DFT results

At the r2SCAN molecular dynamics level, the recoil ejection of O from the surface of chlorinated HfO2(-111) (monoclinic) with 2.3 terminal Cl and 6.9 bridging Cl per square nanometre (O recoil of 11.75 eV, one trajectory, polar 25° from the outward normal, azimuth random among open directions, O 2.20 Å below the topmost atom with 3 bonds to surface Hf atoms, 1.31 nm² cell, 0 K) shows a highest force resisting the escape of O from the surface of 8.12 eV/Å, a vertical rise Δz of O at maximum force of 1.20 Å, an exit angle relative to the surface normal as the oxygen breaks free of 14 deg, a kinetic energy of O parallel to the surface at the moment of escape of 0.05 eV, an E_kin of the slab at the instant the ejected O clears the surface of 0.81 eV and a greatest atomic displacement in the substrate at the instant the recoiling O escapes of 0.62 Å. At the r2SCAN molecular dynamics level, the recoil ejection of O from the surface of α-cristobalite SiO2(101) with 4.9 OCH3 per nm² (12.02 eV O recoil perpendicular to and away from the surface, site 3.31 Å below the outermost atom, 2 O–Si surface bonds, cell area 1.63 nm², 0 K, one run) shows a highest force resisting the escape of O from the surface of 8.16 eV/Å, a vertical rise Δz of O at maximum force of 0.98 Å, an exit angle relative to the surface normal as the oxygen breaks free of 21 deg, a kinetic energy of O parallel to the surface at the moment of escape of 0.07 eV, an E_kin of the slab at the instant the ejected O clears the surface of 1.32 eV and a greatest atomic displacement in the substrate at the instant the recoiling O escapes of 2.52 Å.